Computed values

Ca3Rh4Ga2 [C2/m] by r2SCAN meta-GGA -> volume-normalised absorption cross-section of a small spherical particle in water over 400–700 nm 16 μm²/μm³, volume-normalised absorption cross-section of a small spherical particle in water over 700–1350 nm 5.5 μm²/μm³
ordered Mg<sub>0.5</sub>Zn<sub>0.5</sub>O [#26] by r2SCAN meta-GGA -> hole effective mass along the a axis 1.3 mₑ, c-axis hole mass m<sub>h</sub>,c 4.6 mₑ, hole eff. mass (b direction) 19 mₑ